Simulation summary

Calculations on LiVF6 (space group C2/m) with DFT-r2SCAN yield a formation energy per atom of -3.04 eV/atom.

Calculations on LuPt2Cu3 (space group P6/mmm) with r2SCAN+rVV10 yield a formation energy per atom of -0.56 eV/atom.

Calculations on Ni21B6Sb2 (space group Fm-3m) with DFT-r2SCAN yield a formation energy per atom of -0.24 eV/atom.

With DFT-r2SCAN, we obtain for Ag2MnGeTe4 (space group I-4) a formation energy per atom of -0.23 eV/atom.

Calculations on Cd24Be5SnSe30 (space group C2) with HSEsol yield a formation energy per atom of -0.72 eV/atom.

With DFT-r2SCAN, we obtain for Sr3Ga2O6 (space group P2_1/c) a formation energy per atom of -2.63 eV/atom.

Calculations on ordered GaSb0.5As0.5 (space group I-42d) with DFT-r2SCAN yield a formation energy per atom of -0.33 eV/atom.

Calculations on La2Cu3In5 (space group Ibam) with DFT-r2SCAN yield a formation energy per atom of -0.43 eV/atom.

Calculations on Ba2Mg17 (space group R-3m) with r2SCAN+rVV10 yield a formation energy per atom of -0.07 eV/atom.

Calculations on Ba2S3 (space group I4_1md) with DFT-r2SCAN yield a formation energy per atom of -1.93 eV/atom.

Calculations on Ba2Cd(BO3)2 (space group C2/m) with DFT-r2SCAN yield a formation energy per atom of -2.69 eV/atom.

Calculations on CsCu2TaSe4 (space group Ama2) with r2SCAN+rVV10 yield a formation energy per atom of -0.89 eV/atom.

With r2SCAN+rVV10, we obtain for BaGa2As2 (space group P2_1/c) a formation energy per atom of -0.81 eV/atom.

Calculations on Ho12Si5S28 (space group P1) with DFT-HSE06 yield a formation energy per atom of -1.77 eV/atom.

Calculations on PdGa8Ge3Br32 (space group C2/m) with rev-vdW-DF2 yield a formation energy per atom of -0.70 eV/atom.

Calculations on ordered Hf0.5Ti0.5Ge2 (space group Amm2) with DFT-r2SCAN yield a formation energy per atom of -0.44 eV/atom.